Calculated properties

r2SCAN+rVV10 gives LaBi3Te6 (lanthanum bismuth telluride) (R3m, No. 160) a lowest optical vibration of 16 cm⁻¹ and a highest vibration at Γ, with the longitudinal shift of 167 cm⁻¹.

r2SCAN+rVV10 gives Cd4BeS5 (I-4) a shear modulus of 22 GPa and a Young's modulus of 60 GPa.